Crystal & Symmetry & System & Functional & Remark & Result \\
\hline
Si & - & $\mathrm{Co_{Si}}$, charge -2, spin 3/2, about Td symmetry, nucleus: Co with 4 Si at 2.31 Å, part of the defect and with the most spin & HSE06 & sensitive to the k-mesh & net spin on the atom (in its Voronoi cell) 2.341 electrons; net s spin on the atom (in its PAW sphere) 0.014 electrons; net p spin on the atom (in its PAW sphere) 0.107 electrons; net d spin on the atom (in its PAW sphere) 2.042 electrons \\
4H-SiC & P63mc & B on C's site next to B on C's site, 4H polytype, charge -1, spin 1/2, on the quasi-cubic site of C and the quasi-cubic site of C, about Cs symmetry, nucleus: Si with 2 C at 1.87 to 1.88 Å and 2 B at 1.96 Å, 1.96 Å from the atom with the most spin & r2SCAN on HSE06 geometries & - & net spin on the atom (in its Voronoi cell) 0.093 electrons \\